Simulation summary

Calculations on monoclinic MnPtS2Se2 in P2/m (m/n superlattice, m = 4, n = 4) with r2SCAN+rVV10 yield a refractive index at 193 nm of 1.706 and an extinction coefficient at 193 nm of 1.212.